Formula, System, Functional, Remark, "log₁₀[r(1 Torr, 25 °C)/s⁻¹] for reaction from the gas phase (r per free site)", "log₁₀[r(1 Torr, 250 °C)/s⁻¹] for reaction from the gas phase (r per free site)", "log₁₀[r(1 Torr, 600 °C)/s⁻¹] for reaction from the gas phase (r per free site)", "log10 k (k in s⁻¹, reaction from the adsorbed state, 25 °C)", "log10 k (k in s⁻¹, reaction from the adsorbed state, 250 °C)"
Si(100)(2×1) with two H atoms per dimer (one on each Si), "etch step (*Si)2(*SiH)SiH + HCl(g) → (*Si)(*SiH)SiHCl + *SiH (HCl breaking the Si-Si back bond; biaxially strained by +2%), 1.23 nm² surface cell", transition-state theory on HSE06-D3(BJ)//r2SCAN+rVV10, r2SCAN+rVV10 missed its lab check on barriers, -15.3, -7.4, -3.0, -9.8, -0.5